DFT results

Hf(CH3)2Cp2 adsorbed on Hf/N-terminated HfN(100) by rev-vdW-DF2 (remark: the program warned about an electronic state) → smallest bond length between C of the adsorbate and Hf of the surface 2.81 angstrom, longest intra-adsorbate Hf-C bond length 2.53 angstrom, d(C–C) in the adsorbate 1.42 angstrom
CF-adsorbed hydroxylated m-HfO₂ (1̄11) surface, 2.3 bridging and 2.3 terminal OH groups/nm², coverage 0.76 per nm², intact by r2SCAN+rVV10 (remark: at best metastable, as a reacted form is lower in r2SCAN+rVV10) → shortest C_ads–Hf_surf bond distance 2.24 angstrom, shortest C_ads–O_surf bond distance 1.36 angstrom, shortest hydrogen bond donated by surface O-H groups, H···F distance 2.02 angstrom, largest-magnitude change in C-F bond length on adsorption (signed) 0.080 angstrom